First-principles data

Calculations on S substituting for O (next to 1 P) in H2MnPO5 in C2/c (1 in 20) with PBEsol (remark: not the ground state) yield a total spin magnetic moment of the cell of 16 μ_B and a largest local spin magnetic moment μ_spin of 3.347 μ_B. With SCAN+rVV10, we obtain for a neutral Au vacancy in Ca2AuO2Br in R-3m (24-atom cell) a total spin magnetic moment of the cell of 1 μ_B and a largest local spin magnetic moment μ_spin of 0.384 μ_B. Calculations on Ta2MoAlN2 in P4/nmm, tetragonal with r2SCAN yield a lattice parameter a of 3.070 Å and a unit cell dimension c of 15.51 Å. With GFN1-xTB (tight binding), we obtain for a N-for-C substitution in Ge6Si3C in I-4m2, tetragonal (1 out of 5) a mean density of states in a window of roughly ±0.4 eV centred on E_F of 0.153 states/eV per atom.